tetragonal Bi<sub>2</sub>Pd<sub>4</sub>Hf<sub>3</sub>Sb<sub>2</sub> (I-42m); r2SCAN; band center of the strongest IR absorption 178 cm^-1; IR intensity of the most intense mode 580 km/mol; infrared intensity sum 1330 km/mol; highest longitudinal-optic (LO) polar mode frequency 197 cm^-1
YAgOTe (P4/nmm); r2SCAN; band center of the strongest IR absorption 332 cm^-1; IR intensity of the most intense mode 1544 km/mol; infrared intensity sum 2924 km/mol; highest longitudinal-optic (LO) polar mode frequency 532 cm^-1
LaCrO3 (R-3c); r2SCAN+U and HSE06; band center of the strongest IR absorption 396 cm^-1; IR intensity of the most intense mode 1590 km/mol; infrared intensity sum 5074 km/mol; highest longitudinal-optic (LO) polar mode frequency 726 cm^-1
BaSnSi2O6 (Cmcm); r2SCAN; band center of the strongest IR absorption 945 cm^-1; IR intensity of the most intense mode 1951 km/mol; infrared intensity sum 7735 km/mol; highest longitudinal-optic (LO) polar mode frequency 1193 cm^-1
monoclinic BaSb<sub>2</sub>O<sub>4</sub> (C2/m); r2SCAN+rVV10 and r2SCAN; band center of the strongest IR absorption 136 cm^-1; IR intensity of the most intense mode 2649 km/mol; infrared intensity sum 5094 km/mol; highest longitudinal-optic (LO) polar mode frequency 740 cm^-1
tetragonal Ni<sub>3</sub>Nd<sub>4</sub>O<sub>8</sub> (I4/mmm); r2SCAN+U and PBEsol+U; band center of the strongest IR absorption 290 cm^-1; IR intensity of the most intense mode 3412 km/mol; infrared intensity sum 11768 km/mol; highest longitudinal-optic (LO) polar mode frequency 611 cm^-1
monoclinic NiTiP<sub>2</sub>O<sub>8</sub> (P2<sub>1</sub>/m); r2SCAN+U and HSE06; band center of the strongest IR absorption 994 cm^-1; IR intensity of the most intense mode 2300 km/mol; infrared intensity sum 12047 km/mol; highest longitudinal-optic (LO) polar mode frequency 1308 cm^-1
monoclinic HgAg<sub>2</sub>GeSe<sub>2</sub>S<sub>2</sub> (C2); r2SCAN+rVV10 and r2SCAN; band center of the strongest IR absorption 376 cm^-1; IR intensity of the most intense mode 423 km/mol; infrared intensity sum 1805 km/mol; highest longitudinal-optic (LO) polar mode frequency 394 cm^-1
AgTiMoO6 (P1); r2SCAN and HSE06; band center of the strongest IR absorption 517 cm^-1; IR intensity of the most intense mode 2302 km/mol; infrared intensity sum 13181 km/mol; highest longitudinal-optic (LO) polar mode frequency 857 cm^-1
orthorhombic PtCuBiS<sub>3</sub> (P2<sub>1</sub>2<sub>1</sub>2<sub>1</sub>); r2SCAN; band center of the strongest IR absorption 280 cm^-1; IR intensity of the most intense mode 156 km/mol; infrared intensity sum 1178 km/mol; highest longitudinal-optic (LO) polar mode frequency 370 cm^-1
KMgH3 (Pm-3m); r2SCAN; band center of the strongest IR absorption 622 cm^-1; IR intensity of the most intense mode 6881 km/mol; infrared intensity sum 8723 km/mol; highest longitudinal-optic (LO) polar mode frequency 1307 cm^-1
ziesite (V<sub>2</sub>Cu<sub>2</sub>O<sub>7</sub>); r2SCAN and HSE06; band center of the strongest IR absorption 755 cm^-1; IR intensity of the most intense mode 3484 km/mol; infrared intensity sum 10931 km/mol; highest longitudinal-optic (LO) polar mode frequency 1020 cm^-1